DFT results

hydroxylated (0001) slab of wurtzite ZnO (bridging OH: 5.6 nm⁻²), surface Zn atom (bonded to 3 O, and to Cl of the adsorbate; 1.3 Å below the adsorbate-free surface's top heavy atom) beside intact adsorbed AlCl3, at a coverage of 0.92/nm²
functional: PBEsol ΔSCF on r2SCAN+rVV10 geometries
remark: its lab check passed, but had no case like this; the slab has an unscreened polarization field; partly dissociated, with a bond stretched by over 18%; the slab's own field lowers the top's lines by roughly 0.2 eV against the substrate's; its calibration, in a metal, may not carry over; at best metastable, as a reacted form is lower; a bond of the surface opens
Zn 2p3/2 core-level binding energy (CLBE, from the surface's pre-adsorption vacuum level, aligned to one measured peak): 1024.55 eV